[DFT (r2SCAN)] K2BaSrAs2 (P-6m2): ε_elec from r2SCAN = 6.93
[DFT (r2SCAN)] NaHgTl2 intermetallic (P4/mmm): ΔE_f = -0.1 eV per atom
[DFT (r2SCAN)] K2HgO2 (potassium mercury oxide) (I4/mmm): ε_elec from r2SCAN = 2.98
[DFT (r2SCAN)] InIr3S6 (indium iridium sulfide) (P2): ΔE_f = -0.5 eV per atom